{"formula": "non-crystalline InGaZnO₄", "case": "O atom (bonded to 3 In; 2.88 Å from the defect) at an O vacancy holding one H (charge +1; as H on metal; the missing O was bonded to 3 In and 1 Ga; nearest metals Ga at 1.9 Å, In at 2.2 Å, In at 2.4 Å, In at 2.6 Å and Ga at 3.6 Å)", "xc": "LAK on r²SCAN geometries", "remark": "such values missed their lab check; a learned potential made the glass", "quadrupole coupling C_Q of ¹⁷O [MHz]": 3.78}